First-principles data

Al-site Ru at the symmetric tilt grain boundary with (112) boundary plane and [1-10] tilt axis in θ-CuAl2, solute concentration at the boundary of 1 atom/0.83 nm² by RPBE (remark: not checked against measurements; a lower, rearranged form isn't counted) => segregation energy from a substitutional site in bulk CuAl2 (negative if bound) (most stable site) -1.09 eV